{"compound": "orthorhombic MgO4Se", "space_group": "Pnma", "system": "gold-on-magnesium substitution (Au(Mg)), 1 in 8", "method": "r2SCAN meta-GGA", "theoretical HOMO-LUMO gap [eV]": 1.141}
{"compound": "Sc3Pt2In", "space_group": "P4/mmm", "system": "(101) surface, 6.3 Å film", "method": "r2SCAN+SOC", "remark": "doubtful", "N(E) within ~0.2 eV of EF [states/eV per atom]": 0.889}
{"compound": "BiSb2GaSe6", "system": "Cd substituting for Ga in a sheet, 1 in 4", "method": "SOGGA", "theoretical width of the largest electronic gap close to EF [eV]": 0.578, "theoretical HOMO-LUMO gap [eV]": 0.000}
{"compound": "Mg3Sc4Cu", "space_group": "P4/mmm", "system": "Cd substituting for Mg (13-fold site), 1 in 12", "method": "r2SCAN meta-GGA", "substitution energy [eV]": -0.60}
{"compound": "K2MoO2S2", "space_group": "C2/c", "system": "Sb substituting for S, 1 in 8", "method": "r2SCAN meta-GGA", "remark": "doubtful: the moment doesn't fit the electron count, so bands are partly filled on this k-mesh", "M_tot per cell [Bohr magnetons]": 0.509, "maximum spin magnetic moment on a single atom [Bohr magnetons]": 0.144}
{"compound": "hexagonal B4HfZr (11-20)", "space_group": "P6/mmm", "system": "9.4 Å film", "method": "HSE06 hybrid DFT", "vacuum work function [eV]": 4.08}
{"compound": "hexagonal Mn5Rh", "space_group": "P-62m", "method": "DFT-LDA", "N(E) within ~0.2 eV of EF [states/eV per atom]": 1.253}
{"compound": "orthorhombic Ir2Si (001)", "space_group": "Pnma", "system": "3.8 Å film", "method": "N12", "surface energy γ [J/m²]": 2.54}
{"compound": "monoclinic RuSi2Ta2", "space_group": "C2/m", "system": "neutral vacant silicon site (Va(Si)), 30-atom cell, from the pure elements", "method": "WC", "remark": "doubtful: it includes the strain energy of another functional's geometry", "ΔEf [eV]": 3.51}
{"compound": "trigonal Ga7InSe5Te3", "space_group": "P3m1", "system": "neutral tellurium-on-selenium antisite (Te(Se)) (site 1 of 5), 48-atom cell, from the pure elements", "method": "r2SCAN+D3(BJ)", "ΔEf [eV]": 0.44}
{"compound": "RbLi2F3", "space_group": "I4/mmm", "system": "(100) surface, 5.8 Å film", "method": "r2SCAN+D3(BJ)-ATM", "theoretical minimum direct energy gap [eV]": 6.589}
{"compound": "cubic Ag3Pt", "space_group": "Pm-3m", "system": "iron-on-platinum substitution (Fe(Pt)), 1 in 8", "method": "PET-OMat-S (machine-learned potential)", "substitution energy [eV]": 1.35}
{"compound": "tetragonal Al2B2Fe", "space_group": "P4/mbm", "system": "germanium-on-aluminum substitution (Ge(Al)), 1 in 16", "method": "DFT (PBEsol)", "remark": "doubtful", "M_tot per cell [Bohr magnetons]": 1.654}
{"compound": "orthorhombic In2LaY3 (110)", "space_group": "Pmc21", "system": "4.7 Å film", "method": "HSE06 hybrid DFT", "theoretical energy gap [eV]": 0.00}
{"compound": "monoclinic O13Rb2Ti6", "space_group": "C2/m", "method": "RS-DDH", "theoretical width of the largest electronic gap close to EF [eV]": 4.768, "theoretical HOMO-LUMO gap [eV]": 4.768}
{"compound": "hexagonal IrRu3", "space_group": "P63/mmc", "system": "copper-on-ruthenium substitution (Cu(Ru)), 1 in 18", "method": "DFT-LDA", "remark": "doubtful: it includes the strain energy of another functional's geometry", "substitution energy [eV]": 0.95}